Simulation summary

| formula | case | method | remark | ratio of proton to deuteron diffusivity at 100 °C | ratio of proton to deuteron diffusivity at 200 °C | ratio of proton to deuteron diffusivity at 300 °C | ratio of proton to deuteron diffusivity at 400 °C |
|---|---|---|---|---|---|---|---|
| H_i in a-SnO2 | 156-atom sample no. 6 | r2SCAN + transition-state theory | a learned potential made the glass; not checked against measurements | 1.3 | 1.3 | 1.3 | 1.4 |